Calculated properties

tetragonal Cs1 K1 Mg1 Se2 in P-4m2, #115 by GW (G0W0@LDA) => calculated band gap 2.61 eV
Ga1 In1 Sb2 Te6, nanosheet by HSE06+D3(BJ) (remark: doubtful: the step to a band edge, which was taken from another method's bands, may not hold here) => calculated band gap 0.42 eV
rhombohedral Br2 Cd1 P2 Y2 in R3m, #160, +1.5% isotropic strain within the (0001) plane by HSE06 => calculated band gap 1.22 eV
CsAuAgCl3 in Ama2 by PBE+D4 => calculated band gap 1.77 eV
hexagonal BaTiO3 in P63/mmc, +1% uniaxial strain along [1-100] by HSE06+D3(BJ)-ATM => calculated band gap 3.24 eV; vs measured: BaTiO3 (P4mm): band gap 3.3 eV (n-type)
trigonal Bi1 Nb2 S4 Sb1 in P-3m1, #164, +1% isotropic strain within the (0001) plane by r²SCAN => calculated band gap 0.00 eV
As3N5 in Imm2 by LDA => calculated band gap 1.16 eV
monoclinic Al2 Ga2 Ge1 O8 in C2/m, #12, under 1.5 GPa pressure by PW91 => calculated band gap 3.14 eV